r²SCAN+rVV10 predicts that MoO2Cl2 adsorbed on a full inhibitor layer of methanesulfonic acid (bound by MeSO3H → CH3SO3* + ½ H2; 5.9 per nm²), less one molecule per cell, on clean molybdenum (110) surface (1.54 nm² periodic slab model) (remark: the reference layer relaxed to a lower form) has a shortest distance from the molecule's Mo to an inhibitor's O of 2.39 Å, a height of the precursor's Mo above the undisturbed layer's top heavy atom of 2.0 Å and a net Bader charge of the adsorbed molecule of -0.60 e.
r²SCAN+rVV10 predicts that MoO2Cl2 adsorbed on a full inhibitor layer of ethanol (bound by EtOH + OH* → C2H5O* + H2O; 4.7 per nm²), less one molecule per cell, on amorphous Ta2O5 with 4.7 OH per nm² (1.27 nm² cell) (remark: one patch of a glass that a learned potential made; the slab has a lower form) has a shortest distance from the molecule's Mo to an inhibitor's O of 2.19 Å, a shortest distance from the molecule's O to the surface's Ta of 2.25 Å, a shortest distance from the molecule's Mo to the surface's O of 2.15 Å, a height of the precursor's Mo above the undisturbed layer's top heavy atom of -1.4 Å and a net Bader charge of the adsorbed molecule of -0.22 e.